First-principles data

At the r²SCAN level, RhIr2Co2 (space group P4/m, #83) (1 + 1 superlattice) shows a density of states within about 0.4 eV of the Fermi energy of 1.130 states/eV per atom, a spin polarization near the Fermi level of -20.15 % and a maximum local spin moment of 1.961 μB.
According to GGA-PBEsol, FeMoV3Ti3 (space group R3, #146) (1 + 1 superlattice) has a density of states within about 0.4 eV of the Fermi energy of 1.225 states/eV per atom.
According to r²SCAN, ZnCuNiY (space group R3m, #160) has a density of states within about 0.4 eV of the Fermi energy of 0.544 states/eV per atom.
At the HSE level, TiZrSc4O2 (space group P-3m1, #164) (2 + 2 superlattice) shows a density of states within about 0.4 eV of the Fermi energy of 0.614 states/eV per atom.
According to SOGGA, CdZrHfC (space group C2/m, #12) (2 + 2 superlattice) has a density of states within about 0.4 eV of the Fermi energy of 0.421 states/eV per atom.
At the LDA (VWN) level, PtRh3 (space group I4/mmm, #139) shows a density of states within about 0.4 eV of the Fermi energy of 1.529 states/eV per atom.
According to LDA, LaPt4 (space group I4/mmm) has a density of states within about 0.4 eV of the Fermi energy of 1.081 states/eV per atom.
According to MGGAC, Ni3Nb2 (space group P4/nmm, #129) has a density of states within about 0.4 eV of the Fermi energy of 0.619 states/eV per atom.